Calculated properties

Task: estimate the PBEsol result for InAl3O6 (space group Cm).
Answer: electron effective mass m* 0.34 mₑ

Q: What does r2SCAN+SOC give for HfZrPtSe$_{6}$ (space group Cm) (remark: doubtful)?
A: The electron effective mass m* is 1.13 mₑ.

Q: What does HISS give for Ga$_{5}$NAs$_{4}$ (space group I$\bar{4}$)?
A: The electron effective mass m* is 0.09 mₑ.

Task: estimate the TASK result for BeZnBr$_{4}$ (space group I222).
Answer: electron effective mass m* 0.90 mₑ

Task: estimate the r2SCAN+SOC result for Cu$_{2}$Ga$_{2}$SeTe$_{3}$ (space group C2).
Answer: electron effective mass m* 0.07 mₑ

Task: estimate the rSCAN result for Ga4B2N4AsP (space group Cm).
Answer: electron effective mass m* 0.23 mₑ

Q: What does rev-vdW-DF2 give for K$_{2}$TaSCl$_{5}$ (space group I4mm) (remark: doubtful)?
A: The electron effective mass m* is 1.27 mₑ.

Task: estimate the r2SCAN result for Al2NP (space group Pmc21).
Answer: electron effective mass m* 0.26 mₑ

Q: What does LDA give for NaLi$_{3}$Br$_{4}$ (space group Pm$\bar{3}$m)?
A: The electron effective mass m* is 0.32 mₑ.

Task: estimate the r2SCAN+rVV10+SOC result for W$_{2}$Mo$_{2}$Se$_{5}$Te$_{3}$ (space group P3m1).
Answer: electron effective mass m* 0.78 mₑ

Q: What does WC give for Ba$_{2}$SF$_{2}$ (space group P$\bar{3}$m1)?
A: The electron effective mass m* is 0.78 mₑ.

Task: estimate the r2SCAN result for Li₂ZnSnSTe₃ (space group Cm).
Answer: electron effective mass m* 0.26 mₑ

Task: estimate the PBEsol result for In2GaAlSb2P2 (space group P1).
Answer: electron effective mass m* 0.05 mₑ

Q: What does r2SCAN+D4 give for CaB$_{2}$SiS$_{6}$ (space group P1)?
A: The electron effective mass m* is 0.49 mₑ.

Q: What does PBEsol give for K$_{2}$NaOI (space group P4/mmm)?
A: The electron effective mass m* is 0.32 mₑ.

Q: What does r2SCAN give for AlSbF6 (space group C2/m) (remark: doubtful)?
A: The electron effective mass m* is 1.09 mₑ.

Q: What does r2SCAN give for CuCdGaTe$_{3}$ (space group Cm)?
A: The electron effective mass m* is 0.06 mₑ.

Q: What does PBEsol give for AgZn$_{2}$BO$_{4}$ (space group I$\bar{4}$2m)?
A: The electron effective mass m* is 0.28 mₑ.

Q: What does r2SCAN give for YTiNO$_{2}$ (space group I2$_{1}$2$_{1}$2$_{1}$)?
A: The electron effective mass m* is 0.82 mₑ.

Task: estimate the mTASK result for NaInTe$_{2}$ (space group P$\bar{4}$m2).
Answer: electron effective mass m* 0.27 mₑ

Q: What does r2SCAN give for NaAgTe (space group F-43m)?
A: The electron effective mass m* is 0.11 mₑ.

Q: What does r2SCAN give for CsAgPtF$_{6}$ (space group P312) (remark: doubtful)?
A: The electron effective mass m* is 3.64 mₑ.

Task: estimate the MN15-L result for CsRbLiRhBr$_{6}$ (space group P3m1).
Answer: electron effective mass m* 1.06 mₑ

Q: What does LDA give for Lu3CuO6 (space group P-1)?
A: The electron effective mass m* is 1.70 mₑ.

Task: estimate the HSE06 result for Cs$_{2}$Pb$_{2}$O$_{3}$ (space group R$\bar{3}$m).
Answer: electron effective mass m* 0.35 mₑ

Q: What does PBEsol give for MgZn$_{2}$WN$_{4}$ (space group I$\bar{4}$2m)?
A: The electron effective mass m* is 0.60 mₑ.

Q: What does r2SCAN give for Hf4Ni4AlGaSb2 (space group I-4) (remark: doubtful)?
A: The electron effective mass m* is 0.58 mₑ.

Q: What does LDA give for TlAl$_{3}$P$_{4}$ (space group P3m1)?
A: The electron effective mass m* is 0.38 mₑ.

Task: estimate the r2SCAN+D3(BJ)-ATM result for ZnSiS3 (space group R-3).
Answer: electron effective mass m* 0.52 mₑ

Q: What does PBEsol give for CsB$_{2}$NbO$_{6}$ (space group R$\bar{3}$m) (remark: doubtful)?
A: The electron effective mass m* is 1.06 mₑ.

Q: What does PBEsol give for Sc$_{5}$CuS$_{8}$ (space group F$\bar{4}$3m)?
A: The electron effective mass m* is 0.57 mₑ.

Task: estimate the HISS result for NaCaYF$_{6}$ (space group P3).
Answer: electron effective mass m* 0.60 mₑ